[r2SCAN meta-GGA] Bi₂BaO₅ (space group Cmcm), (010)-oriented surface, terminated by 2 O over Ba: surface energy σ = 0.48 J/m^2
[r2SCAN meta-GGA] AlB2-type Ga₂Ba, (101̄0)-oriented surface, terminated by half a layer of Ba over Ga: surface energy σ = 0.89 J/m^2
[r2SCAN meta-GGA] Mo2C (space group Pbcn), (010) surface, ending in Mo2C over Mo2C: surface energy σ = 3.33 J/m^2
[r2SCAN meta-GGA] CdZnO2 (space group Pna21), (100) surface, ending in CdZnO over O: surface energy σ = 0.97 J/m^2
[r2SCAN+rVV10] P₂S₇ (space group P2₁/c), (100)-oriented surface, terminated by S over S: surface energy σ = 0.15 J/m^2
[r2SCAN meta-GGA] GaCoHf (space group P6̄2m), (101̄0)-oriented surface, terminated by half a layer of GaCoHf over Ga: surface energy σ = 2.22 J/m^2
[r2SCAN meta-GGA] BiAu₂Er₅ (space group I4/mcm), (101)-oriented surface, terminated by half a layer of Er over Er and Au: surface energy σ = 1.23 J/m^2
[r2SCAN+rVV10] MgCs₂Cl₄ (space group Pnma), (101)-oriented surface, terminated by half a layer of Cl over half a layer of Cl and CsMg: surface energy σ = 0.26 J/m^2
[r2SCAN meta-GGA] B2 ZrRu (space group Pm-3m), (111) surface, ending in half a plane of Ru over Zr: surface energy σ = 2.53 J/m^2
[r2SCAN+U] SrFe₃O₁₃P₃ (space group P2₁/m), (100)-oriented surface, terminated by O over 2 O: surface energy σ = 0.75 J/m^2
[r2SCAN meta-GGA] IrNb (space group Pmma), (001)-oriented surface, terminated by Nb over 2 Ir: surface energy σ = 2.47 J/m^2
[r2SCAN meta-GGA] zirconium monosulfide (space group P4/nmm), (001)-oriented surface, terminated by S over Zr: surface energy σ = 0.35 J/m^2
[r2SCAN meta-GGA] Y₅Ge₃O (space group P6₃/mcm), (112̄2)-oriented surface, terminated by Y₂Ge over 2 Ge: surface energy σ = 1.14 J/m^2
[r2SCAN meta-GGA] Sr6FeIr2O12 (space group C2/m), (100) surface, ending in half a plane of Fe over Sr: surface energy σ = 1.15 J/m^2
[r2SCAN meta-GGA] Ru₂WMg (space group Fm3̄m), (100)-oriented surface, terminated by half a layer of Ru over MgW: surface energy σ = 3.03 J/m^2
[r2SCAN meta-GGA] Pd₂MgLa₂ (space group P4/mbm), (201)-oriented surface, terminated by Pd over La: surface energy σ = 0.91 J/m^2
[r2SCAN+rVV10] La₂Ba₂Se₅ (space group Cmce), (001)-oriented surface, terminated by half a layer of Ba₂Se over LaSe₂: surface energy σ = 0.71 J/m^2
[r2SCAN meta-GGA] Mo3B2 (space group P4/mbm), (201) surface, ending in B over Mo: surface energy σ = 2.82 J/m^2
[r2SCAN meta-GGA] L12 scandium trialuminide (space group Pm3̄m), (111)-oriented surface, terminated by ScAl₃ over ScAl₃: surface energy σ = 1.35 J/m^2
[r2SCAN meta-GGA] NdSeF (space group P4/nmm), (101)-oriented surface, terminated by Se over F: surface energy σ = 0.93 J/m^2
[r2SCAN meta-GGA] Ba4Mg(CN2)4F2 (space group P21/c), (010) surface, ending in half a plane of N over 2 Ba: surface energy σ = 0.67 J/m^2
[r2SCAN meta-GGA] AuCu3-type In₃Sc (space group Pm3̄m), (111)-oriented surface, terminated by In3Sc over In3Sc: surface energy σ = 0.58 J/m^2
[r2SCAN meta-GGA] Co2VSn (space group Fm-3m), (100) surface, ending in half a plane of Co over VSn: surface energy σ = 2.27 J/m^2
[r2SCAN+U] MnFeO₄B (space group Pnma), (210)-oriented surface, terminated by 3 O over O: surface energy σ = 0.72 J/m^2